First-principles data

At the r2SCAN-D4//ωB97X-D3(BJ) level, the reactant complex of the gas-phase insertion WH2Cp2 + SiHCl → WH(SiH2Cl)Cp2 (singlet state) (remark: not checked against measurements) shows a ΔH_298 with respect to the isolated reactants of -92.8 kJ/mol.
At the r2SCAN-D4//ωB97X-D3(BJ) level, the reactant complex of the gas-phase protolysis Al(CH3CH(CH3)O)(CH3)(NH2) + NH3 → Al(CH3CH(CH3)O)(NH2)2 + CH4 (singlet state) (remark: not checked against measurements) shows a ΔH_298 with respect to the isolated reactants of -96.6 kJ/mol.
At the PBE0-D3(BJ)//ωB97X-D3(BJ) level, the post-reactive complex in the gas-phase abstraction reaction of WOF4 with GeH3 to give WOF3 and GeH3F (2S+1 = 2) (remark: not checked against measurements; strong spin-orbit coupling is left out) shows a ΔH_298 with respect to the isolated reactants of -66.1 kJ/mol.
According to r2SCAN-D4//ωB97X-D3(BJ), the reactant complex of the gas-phase reaction Mo((CH3)3CN)2(N(CH3)2)2 + SiH3OH → Mo((CH3)3CN)2(N(CH3)2)(OSiH3) + HN(CH3)2 (singlet; second reactant: a molecular model of a lone silanol, in its smallest model; surface modeled: silica) (remark: not checked against measurements) has a ΔH_298 with respect to the isolated reactants of -38.3 kJ/mol.
At the PW6B95-D3(BJ)//ωB97X-D3(BJ) level, the product complex of the gas-phase protolysis TaHF4 + H2 → TaH2F3 + HF (singlet) (remark: not checked against measurements) shows a ΔH_298 with respect to the isolated reactants of 147.3 kJ/mol.
According to PW6B95-D3(BJ)//ωB97X-D3(BJ), the Ga(C2H5)3···PH3 precursor complex on the gas-phase protolysis pathway to Ga(C2H5)2(PH2) + C2H6 (singlet state) (remark: not checked against measurements) has a ΔH_298 with respect to the isolated reactants of -33.5 kJ/mol.
At the PW6B95-D3(BJ)//ωB97X-D3(BJ) level, the pre-reaction complex of the gas-phase protolysis Ta(CH3)3Cl2 + CH3C(O)OH → Ta(CH3C(O)O)(CH3)2Cl2 + CH4 (singlet state) (remark: not checked against measurements) shows a ΔH_298 with respect to the isolated reactants of -37.8 kJ/mol.
At the ωB97M-V//ωB97X-D3(BJ) level, the reactant adduct of the vapor-phase abstraction step Al(C2H5)3 + Cl → Al(CH3CH)(C2H5)2 + HCl (2S+1 = 2) (remark: not checked against measurements) shows a ΔH_298 with respect to the isolated reactants of -238.1 kJ/mol.